Compound & Space group & Case & Theory & Remark & Result & measured \\
\hline
PdBrCl & P-1 & - & hybrid DFT (HSE06) & - & computed minimum direct band gap 2.43 eV & - \\
lead selenide & No. 194 & - & hybrid DFT (HSE06) & - & computed minimum direct band gap 0.39 eV & PbSe (rocksalt, Fm-3m): smallest direct gap = 0.29 eV (300 K) \\
YGaWO6 & P312 & - & hybrid DFT (HSE06) & - & computed minimum direct band gap 4.47 eV & - \\
LiCuO$_2$ & No. 12 & - & HSE06+D3 & - & computed minimum direct band gap 2.83 eV; mass per unit volume 4.84 g/cm^3 & - \\
CsBS$_2$ & No. 140 & without spin polarization & DFT (r2SCAN) & - & computed minimum direct band gap 3.95 eV & - \\
BaSrO$_2$ & No. 194 & - & hybrid DFT (HSE06) & - & computed minimum direct band gap 4.36 eV & - \\
LiBaAs & No. 194 & - & hybrid DFT (HSE06) & - & computed minimum direct band gap 1.55 eV & - \\
LiSnN & R3m & - & hybrid DFT (HSE06) & - & computed minimum direct band gap 2.52 eV & - \\
KCaBi & No. 189 & - & hybrid DFT (HSE06) & - & computed minimum direct band gap 0.57 eV & - \\
rubidium hexafluoroniobate & No. 160 & - & DFT-PBE & - & computed minimum direct band gap 5.63 eV & - \\
lithium indium chloride & No. 69 & - & DFT (r2SCAN) & - & computed minimum direct band gap 4.14 eV & - \\
MnThSe3 & Cmcm & - & hybrid DFT (HSE06) & - & computed minimum direct band gap 1.71 eV & - \\
KYTe$_2$ & No. 166 & - & HSEsol & - & computed minimum direct band gap 2.97 eV; mass per unit volume 4.62 g/cm^3; energy relative to competing phases -148 meV per atom & - \\
Zn$_2$Be$_4$V$_3$N$_9$ & No. 1 & - & r2SCAN+rVV10 & - & computed minimum direct band gap 2.01 eV & - \\
LiSc2BCl2 & P-3m1 & - & hybrid DFT (HSE06) & - & computed minimum direct band gap 0.58 eV & - \\
NaTmF4 & Cmcm & - & hybrid DFT (HSE06) & 4f levels left out & computed minimum direct band gap 9.40 eV & - \\
WBPS$_2$ & No. 164 & - & r2SCAN+rVV10 & - & computed minimum direct band gap 1.35 eV & - \\
NbVF6 & P312 & - & r2SCAN+U & - & computed minimum direct band gap 0.59 eV & - \\
antiperovskite potassium auride oxide & - & - & hybrid DFT (HSE06) & - & computed minimum direct band gap 1.52 eV & - \\
CsLuO$_2$ & No. 194 & - & hybrid DFT (HSE06) & - & computed minimum direct band gap 4.41 eV & - \\
SnPO$_3$ & No. 147 & - & r2SCAN+rVV10 & - & computed minimum direct band gap 2.74 eV & - \\
Li$_2$HgO$_2$ & No. 70 & - & hybrid DFT (HSE06) & - & computed minimum direct band gap 4.56 eV & - \\
CuAlSnS4 & I-4 & - & hybrid DFT (HSE06) & - & computed minimum direct band gap 2.32 eV & - \\
RbV3O6 & P21/m & - & r2SCAN+U & - & computed minimum direct band gap 0.50 eV & - \\